First-principles data

formula, space group, case, theory, remark, result
InGaZnO4, P2/m, "Zn on Ga's site next to Zn on Ga's site, Ga and Zn ordered in rows, charge 0, spin 1, about C2h symmetry, nucleus: Zn with 5 O at 1.96 to 2.20 Å, 2.04 Å from the atom with the most spin, mean of 4 alike", PBEsol on HSE06 geometries, a mean over unlike nuclei or directions; not a gapped ground state in this method; the isotropic part lacks core polarization, ⁶⁷Zn Fermi contact parameter a -7.81 MHz; ⁶⁷Zn anisotropic hyperfine constant b (A∥ = a + 2b) -1.27 MHz
low quartz (silica), -, "V_O–Zr_Si complex, charge -1, spin 1/2, about C1 symmetry, nucleus: Si with 4 O at 1.58 to 1.63 Å, 3.27 Å from the atom with the most spin", r²SCAN on HSE06 geometries, -, net spin within the atom's Voronoi cell 0.007 electrons